| Formula | Space group | Method | Magnetization M [Bohr magnetons per atom] |
|---|---|---|---|
| orthorhombic Cs5P2Br2 | Cmce, orthorhombic | r2SCAN+rVV10 | 0.11 |
| tetragonal CrCoPt2 | I4/mmm, tetragonal | r2SCAN | 0.00 |
| hexagonal Nb2Fe3Sn | P63/mmc, hexagonal | r2SCAN | 0.00 |
| tetragonal La5Rh2In | I4/mcm, tetragonal | r2SCAN | 0.16 |
| RbHfH2Cl8 | P-1 | r2SCAN+rVV10 | 0.08 |
| orthorhombic SrFe2Al10 | Cmcm, orthorhombic | r2SCAN | 0.00 |
| rhombohedral Rb4VF6 | R-3c, rhombohedral | r2SCAN+U | 0.00 |
| cubic YbNi4Au | F-43m, cubic | r2SCAN | 0.38 |
| BaCoRhGe2 | I-4m2 | r2SCAN | 0.00 |
| orthorhombic Zn3MnS4 | Pmn21, orthorhombic | r2SCAN | 0.00 |
| triclinic Mn(PO4)(OH) | P-1, triclinic | r2SCAN+U | 0.38 |
| Sc5Hf3 | Pmm2 | r2SCAN | 0.01 |